Calculated properties

| Compound | Symmetry | System | Method | Remark | Result |
|---|---|---|---|---|---|
| MgTiF6 | Fm-3m | - | HSE06 | - | formation energy from the elements -3.7 eV atom⁻¹ |
| AlB2-type WB2 | P6/mmm | - | HSE06 | doubtful: the cells may differ in a second way, such as a distortion that only some of them made, so their differences needn't come from the stated change | max. Γ phonon freq. (computed cell) 886.4 cm⁻¹ |
| Pb3Cl3I2Br | R3 | - | HSE06+BSE | - | RI at 589 nm (incl. excitons) 2.556 |
| MnHfCl6 | R-3, no. 148 | - | PBEsol | doubtful: two programs disagree under PBEsol | largest on-site spin moment 4.403 μ_B |
| Rb2RuBr6 | Fm-3m | - | r2SCAN | - | density ρ 4.343 g/cm^3; mean nearest-neighbour distance 2.764 angstrom; lattice parameter a 10.47 angstrom; mean bond length between the Rb site and its 12 nearest neighbours 3.705 angstrom |
| Ba3BN3 | P4/mmm, no. 123 | - | TASK | doubtful | orientationally averaged effective hole mass (harmonic average) 0.647 m_e |
| Mg2Cd2SSe3 | P3m1, no. 156 | (11-20) biaxial strain, ε = +2% | PBEsol | doubtful | static k value 9 |
| CuAgGa4As2Te4 | C222, no. 21 | - | vdW-DF2 | - | cell volume per atom 31 Å3/atom |